According to r2SCAN, Li₁₀ZnP₄S₁₆ (P1) has a m*_DOS (electrons) of 2.5 m0, a N_c at 300 K of 1e+20 cm⁻³, an energy difference between the first and second conduction bands of 0.05 eV, a hole effective mass of 2.1 m0, a m_h* (DOS) of 1.9 m0 and an effective density of states in the valence band at 300 K of 6.6e+19 cm⁻³.